Simulation summary

[HSE06 hybrid DFT] orthorhombic Sr2CaMgZn2N4 (space group Amm2, #38) (remark: doubtful: the cell and its end members may not have kept one structure): alloy formation enthalpy from the I4mm parent compounds SrCaZnN2 and SrMgZnN2 = 4.328 meV atom⁻¹